a-InGaZnO (In:Ga:Zn = 1:1:2), Ga atom (neighbours O at 1.82, 1.85, 1.85 and 1.86 Å; nearest metal Ga at 3.06 Å; 2.46 Å from the defect) at interstitial H (charge 0; as H on metal; nearest metals Zn at 1.7 Å, Ga at 2.0 Å, Zn at 2.3 Å, Ga at 2.5 Å and Ga at 3.4 Å) by HSE06 on r2SCAN geometries (remark: a learned potential made the glass; the structure isn't a minimum in HSE06; this method's Ga and In couplings were 30 to 70% too small in two measured radicals; the isotropic part lacks core polarization; this form is never the stable one in HSE06) → isotropic hyperfine coupling a$_{iso}$ of gallium-69 -33.1 MHz, principal ⁶⁹Ga hyperfine coupling constant of smallest magnitude -32.7 MHz, principal ⁶⁹Ga hyperfine coupling constant of intermediate magnitude -32.9 MHz, ⁶⁹Ga HFC tensor principal value of greatest magnitude -33.6 MHz
Si DB (SiO2≡Si•) near the SiO$_{2}$/strained Si$_{0.75}$Ge$_{0.25}$(110) interface (Si$_{0.75}$Ge$_{0.25}$ lattice-matched to Si), 1.4 Å into the amorphous SiO2 from interface 1, total charge 0, reaction: Si-H + HF → Si-F + H2 by HISS (remark: one path at one site in one model; not checked against measurements) → energy of the initial state with respect to a lone neutral passivated site and a free HF molecule -0.26 eV, relative energy of the transition structure (zero: neutral passivated defect alone + gaseous HF) 1.40 eV, reaction energy referenced to isolated reactants, with the products fully separated -1.37 eV
amorphous InGaZnO$_{4}$ quenched at 270 K/ps, O atom (bonded to 1 In, 1 Ga and 2 Zn; 3.49 Å from the defect) at interstitial H (charge -1; as a hydroxyl; nearest metals Ga at 2.5 Å, In at 2.7 Å, Zn at 3.0 Å, In at 3.4 Å and In at 3.5 Å) by r2SCAN (remark: not checked against measurements; a learned potential made the glass; it may ionize in a larger cell; metals trap two of the electrons, and in HSE06 such forms are almost never as stable as charge +1; without the cell's charged background, about 0.2 eV higher per unit of positive charge; with the core hole its sign may differ) → O 1s binding energy shift without final-state effects, relative to the O average in the defect-free film 0.35 eV, initial-state O 1s core-level shift (CLS) from the same atom's binding energy in the pristine structure 0.14 eV
organosilicate glass (SiCOH) with two methyl groups to three Si (modelled as Si27C18O45H54), reaction Si-CH3 + HBr → Si-Br + CH4 of one molecule with one Si-CH3 bond, at one 1.85 Å bond picked for a low product, with the attacked Si bonded to 3 O and 1 C, and the leaving C to 3 H and 1 Si at angles of 111°, 111° and 111° to the bond, with the molecule beside it, before it reacts by r2SCAN+rVV10 (remark: the glass is a bond-switching model) → net atomic charge on the attacked Si (Bader) 3.15 e, net atomic charge of the leaving C from Bader analysis -0.75 e, partial charge (Bader) on the molecule's Br -0.21 e, QTAIM charge of the transferred H atom 0.21 e
clean Si(001)-2x1, one subsurface Ge just under the site, reaction Si2H6(g) → Si2H5* + H* (dissociative adsorption) at the two atoms of one dimer (bare Si and bare Si), cell cross-section 2.36 nm² parallel to the surface by RPBE//r2SCAN+rVV10 (remark: not checked against measurements) → adsorption energy prior to reaction, negative for binding 0.14 eV, ΔE$_{rxn}$ from the separated reactants to the product -1.61 eV
initially bare Ag(111), after adsorbing 6.9 Cl per nm², reaction 1/2 Cl2(g) → Cl(surface), 0.86 nm² cell by RPBE//r2SCAN+rVV10 (remark: r2SCAN+rVV10 missed its lab check) → average reaction energy from zero to this coverage -1.02 eV, mean differential reaction energy over the coverage step from 4.6 per nm² to this coverage -0.57 eV
vapor-phase CH$_{4}$ addition to OsO$_{4}$ producing OsO$_{2}$(CH$_{3}$O)(OH) by transition-state theory with Eckart tunneling on ωB97M-V//ωB97X-D3(BJ) (remark: not checked against measurements; may be far slower at low pressure) → log10 per-collision reaction probability (HPL, 100 °C) -27.9, log10 per-collision reaction probability (HPL, 200 °C) -22.8, log10 per-collision reaction probability (HPL, 300 °C) -19.3, log10 per-collision reaction probability (HPL, 400 °C) -16.9
conversion of surface-bound Al(CH$_{3}$)$_{3}$ and RuOF$_{4}$ into surface-bound Al(CH$_{3}$)$_{3}$F and RuOF$_{3}$ on Ru(0001) by RPBE//rev-vdW-DF2 (remark: only an estimate, as no saddle converged; the top lies below the separated reactants or products) → transition-state energy relative to the separately adsorbed reactants -0.27 eV
a free-standing (101) film of 12 cation layers cut from monoclinic (P21/c) Hf0.5Zr0.5O2, Hf and Zr in alternate planes, bare by PBEsol on r2SCAN+rVV10 geometries (remark: not checked against measurements) → surface energy γ (mean of both faces) 1.68 J/m², energy with respect to the bulk monoclinic (P21/c) phase 359.0 meV per cation, unsigned vacuum potential jump ΔV$_{vac}$ between opposite faces 0.01 eV
CH$_{2}$CHC(ads) → CHCHC(ads) + H(ads) on Al-terminated RuAl(100) by harmonic transition-state theory on r2SCAN+rVV10//rev-vdW-DF2 (remark: the same calculation in rev-vdW-DF2 missed its lab check on barriers) → log10(k$_{1}$/s⁻¹), forward step, T = 200 °C 1.0, log10(k$_{1}$/s⁻¹), forward step, T = 300 °C 3.1, log10(k$_{1}$/s⁻¹), forward step, T = 400 °C 4.6, log₁₀(k_−1/s⁻¹), reverse step, per site with θ = 1 for each reacting adsorbate, T = 300 °C 8.1
gas-phase dissociative ionization e⁻ + InMeCl2 → InMeCl⁺ + Cl + 2 e⁻ by PBE0-D3(BJ)//ωB97X-D3(BJ) (remark: not checked against measurements) → thermochemical reaction threshold ΔE(0 K) 10.82 eV
bixbyite In2O3 (Ia-3), Mg on In's site, C2-symmetric In site, charge +1, no free-carrier scattering, 1e20 defects/cm³ by PBEsol (partly with r2SCAN force constants) + T-matrix and Boltzmann transport (remark: the same calculation in r2SCAN missed its lab check on dopants that give free carriers; the defect's scattering is probably a little low) → phonon thermal conductivity degradation (T = 300 K) 14 %, excess thermal resistivity at 300 K 13 m K/kW
SnF + H⁺ + 2e⁻ channel in the electron ionization of gas-phase SnHF by CCSD(T)//ωB97X-D3(BJ) (remark: not checked against measurements) → thermochemical reaction threshold ΔE(0 K) 16.16 eV
O vacancy with 2 added H atoms near the amorphous Al$_{2}$O$_{3}$/amorphous In$_{3}$GaZn$_{2}$O$_{8}$ interface, a-In$_{3}$GaZn$_{2}$O$_{8}$ side of interface 2, d = 6.7 Å by r2SCAN (remark: one site in one model; the defect moves or rebonds away from this site; a lower structure may be missing; the passivant doesn't stay bonded at the defect; an unsure charge correction; not checked against measurements) → E$_{b}$ relative to 2 free H atoms (positive if bound), E$_{F}$ at the VBM of a-In$_{3}$GaZn$_{2}$O$_{8}$ 8.10 eV, total detachment energy of 2 H to free atoms, Fermi level at midgap of amorphous In$_{3}$GaZn$_{2}$O$_{8}$ 6.92 eV, total detachment energy of 2 H to free atoms, Fermi level at the conduction band edge of amorphous In$_{3}$GaZn$_{2}$O$_{8}$ 5.73 eV
α-quartz SiO$_{2}$, Sn at the Si position paired with P at the Si position, defect charge +1, C1 point symmetry by HSE06 at r2SCAN's lattice → average P–O bond length over 4 bonds to the defect P 1.530 angstrom
adsorbate-free (0001) surface of the α polymorph of Al$_{2}$O$_{3}$, band of the symmetric N-C stretch of CH3 bonded to N (mixed with the rock of CH3 bonded to N; one mode per cell) at the reacting site after the step SiMe3(NMe2) → SiMe3* + NMe2*, cell covering 1.4 square nanometres by r2SCAN+rVV10 (remark: not checked against measurements; the product may have lower forms) → IR intensity per cell with the field normal to the surface 41 km/mol
Sr-doped polar orthorhombic HfO$_{2}$ (Pca2₁) with Sr on 3.12% of cation sites and charge-compensating vacancies on 1.56% of O sites, film orientation (111), biaxial strain +3%, alloy model: one Hf$_{31}$SrO$_{63}$ SQS, domain state: single, tensor axes: 1 = long axis, 3 = P direction from the fluorite reference by r2SCAN+rVV10 (remark: not checked against measurements; functionals disagree widely) → piezoelectric tensor element e33 -1.76 C/m2
gaseous ZrF4(OMe2)⁻, doublet, anion of: (dimethyl ether)tetrafluorozirconium by ωB97X-D3(BJ) (remark: the ion is at best metastable) → maximum F-Zr-O angle 155 degrees
a-InGaZnO (In:Ga:Zn = 1:3:6), O atom (bonded to 2 In, 1 Ga and 1 Zn; 3.16 Å from the defect) at an O vacancy holding one H (charge -1; as H on metal; the missing O was bonded to 1 In, 2 Ga and 1 Zn; nearest metals Ga at 1.7 Å, Ga at 1.7 Å, Zn at 1.9 Å, In at 2.6 Å and Ga at 3.2 Å) by r2SCAN (remark: such values missed their lab check; a learned potential made the glass; metals trap two of the electrons, and in HSE06 such forms are almost never as stable as charge +1) → C_Q (e²qQ/h) of ¹⁷O 1.84 MHz, η$_{Q}$ 0.83
free pair of neutral chlorine and calcium atoms, lowest state found, head-on (180° c.m. scattering), c.m. energies by scalar-relativistic MP2 (remark: not checked against measurements) → distance of closest approach at 1 eV 1.775 angstrom, distance of closest approach at 3 eV 1.701 angstrom, distance of closest approach at 10 eV 1.530 angstrom, distance of closest approach at 30 eV 1.278 angstrom, distance of closest approach at 100 eV 0.962 angstrom, distance of closest approach at 300 eV 0.713 angstrom
RhSi (Pnma), V_Rh-V_Si divacancy by PBEsol (remark: the same calculation in r2SCAN missed its lab check on diffusion in compounds; a lower path may exist) → E$_{m}$ (∥ a) 1.40 eV, activation energy for diffusion along a (formation + migration), stoichiometric crystal at 300 °C 5.02 eV, migration energy along the b axis 1.41 eV, total diffusion barrier along the b axis including defect formation, at stoichiometry and 300 °C 5.03 eV, migration energy along b, referenced to the lowest-energy metastable state on the migration path 1.20 eV, migration barrier along c 2.04 eV
the 180° domain wall on (110) in polar orthorhombic (Pca21) Zr0.75Hf0.25O2, with the tetragonal pattern kept and the polar layers in register, cations ordered with one Hf in each 12-atom cell by HSE06 on r2SCAN+rVV10 geometries (remark: not checked against measurements) → calculated bandgap (of a single domain, on the supercell's k-mesh) 5.60 eV, calculated bandgap (with the walls, on the supercell's k-mesh) 5.51 eV, E$_{VBM}$ − E$_{VBM}$(single domain) 0.09 eV, conduction-band edge shift relative to a single domain 0.00 eV
polar o-ZrO$_{2}$ co-doped on the cation sublattice with Al (6.25%) and Ta (6.25%), zero external stress, random alloy modelled by one Zr$_{28}$Al$_{2}$Ta$_{2}$O$_{64}$ SQS by r2SCAN (remark: not checked against measurements) → VRH bulk modulus 179 GPa, shear modulus (Voigt–Reuss–Hill average) 94 GPa
Ir (fcc) sigma-9 (114)[1$\bar{1}$0] symmetric tilt boundary containing Cl, area per solute atom of 1.25 nm² by RPBE (remark: the same calculation in r2SCAN missed its lab check) → energy change on moving the solute from a substitutional site in bulk Ir to the most stable segregation site -2.00 eV
NiCl$_{2}$(10$\bar{1}$4) facet, reaction Ni(OCH3)* + Cl* → Ni vacancy + NiCl(OCH3)(g) at a top Ni atom (originally bonded to 5 Cl), simulation cell with a 1.44 nm² cross-section parallel to the surface by HSE06-D3(BJ)//r2SCAN+rVV10 (remark: not checked against measurements) → E$_{des}$(etch product) 3.55 eV
Pt$_{5}$TlAs (P4/mmm), crystal structure from r2SCAN by LAK + Boltzmann transport with a constant mean free path (remark: the same calculation in r2SCAN missed its lab check; a component's sign depends on the scattering that is assumed) → ordinary low-field Hall coefficient R$_{H}$ for B ∥ a at 295 K (negative for electrons) -4.94 ×10⁻¹⁰ m³/C, low-field ordinary Hall coefficient R$_{H}$ at 295 K for B ∥ c 24.6 ×10⁻¹⁰ m³/C, orientation-averaged normal Hall coefficient at 295 K (low field, negative for n-type conduction) 4.92 ×10⁻¹⁰ m³/C
Y-doped polar orthorhombic ZrO$_{2}$ (Pca2₁) with Y on 6.25% of cation sites and charge-compensating vacancies on 1.56% of O sites, film orientation (111), biaxial strain +1%, alloy model: one Zr$_{30}$Y$_{2}$O$_{63}$ SQS, domain state: single, tensor axes: 1 = long axis, 3 = P direction from the fluorite reference by r2SCAN+rVV10 (remark: not checked against measurements) → second-order elastic constant C11 328 GPa, second-order elastic constant C22 368 GPa, second-order elastic constant C33 366 GPa, second-order elastic constant C23 120 GPa, second-order elastic constant C13 98 GPa, second-order elastic constant C12 127 GPa
gas-phase dissociative ionization e⁻ + BMeF2 → BMeF + F⁺ + 2 e⁻ by CCSD(T)//ωB97X-D3(BJ) (remark: not checked against measurements) → thermochemical reaction threshold ΔE(0 K) 24.73 eV
bilayer of WSSe (S-W-Se from the bottom) midway between AbA BaB and AbA CbC stacking, stacking written from the bottom layer up, anion sites capitalized by HSE06-D3(BJ) on r2SCAN+rVV10 geometries (remark: not checked against measurements; sensitive to the layer spacing, which this method didn't relax) → total energy minus that of the AbA BaB stacking sequence 36.86 meV per unit cell
gaseous RuMe(CO)2, name: dicarbonyl(methyl)ruthenium by binary-encounter-Bethe (BEB) theory on Hartree-Fock orbitals with an ωB97M-V threshold (remark: not checked against measurements; Hartree-Fock's electronic state may differ from DFT's) → maximum total ionisation cross section by electron impact 13.5 Å², peak position of the electron-impact ionization cross section 84 eV
aqueous HF + HCl etch step that breaks the Si-O bond of the SiO$_{2}$ model cluster Si(OH)$_{3}$-OSiH$_{3}$, explicit solvation by 3 extra waters, 1 molar etchant in preassociated form, associative channel by r2SCAN-D4/SMD//B3LYP-D4 (remark: this method missed its lab check; the change with temperature is unreliable) → log10 of the per-bond transition state theory rate in s⁻¹ at 80 °C with 1 M preformed etchant complex 3.2
the gas-phase dissociative electron attachment e⁻ + GaCl2(StBu) → GaCl(StBu)⁻ + Cl by ωB97M-V//ωB97X-D3(BJ) (remark: not checked against measurements) → thermochemical reaction threshold ΔE(0 K) 1.60 eV